Computed values

Crystal	Space group	Theory	Mean atomic volume [Å³ per atom]
monoclinic As1 Bi3 Cl4 Te4	#8	r²SCAN+D3(BJ)	32